When an Al-for-Nb substitution (Al<sub>Nb</sub>) in 2H-NbSe<sub>2</sub> (substitution level 1/8) is calculated with optB88-vdW (remark: doubtful: it includes the strain energy of another functional's geometry), the substitutional energy is 1.99 eV.
When B substituting for Zn in ilmenite-type ZnSiO3 (1 in 8) is calculated with PET-MAD-S 1.6 (machine-learned potential), the substitutional energy is -0.04 eV.
We ran BEEF-vdW on an In-for-Si substitution (In<sub>Si</sub>) in Ge<sub>2</sub>Hf<sub>3</sub>Ni<sub>4</sub>Si<sub>2</sub> in C2/m (substitution level 1/6) (remark: doubtful: it includes the strain energy of another functional's geometry) and found that its substitutional energy is 2.27 eV.
We ran hybrid DFT (HSE06) on a La-for-Mg substitution (La<sub>Mg</sub>) (site 1 of 2) in Cd<sub>2</sub>MgO<sub>4</sub>Zn in Cm (substitution level 1/4) (remark: doubtful: it includes the strain energy of another functional's geometry) and found that its substitutional energy is -1.45 eV.
We ran DFT-PBEsol on Mn substituting for Zn in zinc-blende ZnS in F-43m (1 in 16) and found that its substitutional energy is 0.79 eV.
When Ca substituting for Gd in GdAl2Si2 in P-3m1 (1 in 6) is calculated with MACE-MPA-0 (machine-learned potential), the substitutional energy is 0.56 eV.
We ran hybrid DFT (HSE06) on a vanadium-for-Mo substitution (site 2 of 3) in Mo<sub>3</sub>S<sub>2</sub>Se<sub>6</sub>W in Pmm2 (substitution level 1/6) (remark: doubtful: it includes the strain energy of another functional's geometry) and found that its substitutional energy is 0.12 eV.
We ran hybrid DFT (HSE06) on Zr substituting for Hf (site 2 of 2) in BaHf3N4 in P63/mmc (1 in 18) and found that its substitutional energy is -0.04 eV.